tetragonal CaZn2Si2 [I4/mmm] (crystal structure from r2SCAN) was studied in HSE06, where its (ρ₀λ)_a, constant mean free path equals 24.5 ×10⁻¹⁶ Ω m², its resistivity–mean free path product for transport along c, constant-λ approximation equals 33.5 ×10⁻¹⁶ Ω m² and its ρ0λ from the directionally averaged conductivity in the constant-mean-free-path approximation equals 26.9 ×10⁻¹⁶ Ω m². A15 Ta3Sn (crystal structure from r2SCAN) was studied in r2SCAN + SOC, where its ρλ at constant λ equals 11.0 ×10⁻¹⁶ Ω m². Within r2SCAN + SOC, Li4La3Ge4 [Immm] (r2SCAN structure, axes a < b < c) is found to have a (ρ₀λ)_a, constant mean free path of 23.2 ×10⁻¹⁶ Ω m², a resistivity–mean free path product for transport along b, constant-λ approximation of 61.2 ×10⁻¹⁶ Ω m², a resistivity–mean free path product for transport along c, constant-λ approximation of 41.7 ×10⁻¹⁶ Ω m² and a ρ0λ from the directionally averaged conductivity in the constant-mean-free-path approximation of 36.0 ×10⁻¹⁶ Ω m². CaCu5-type YCu5 [P6/mmm] was studied in LAK (remark: not checked against measurements), where its (ρ₀λ)_a, constant mean free path equals 13.4 ×10⁻¹⁶ Ω m², its resistivity–mean free path product for transport along c, constant-λ approximation equals 6.12 ×10⁻¹⁶ Ω m² and its orientation-averaged ρ₀λ figure of merit in the constant-mean-free-path approximation equals 9.60 ×10⁻¹⁶ Ω m².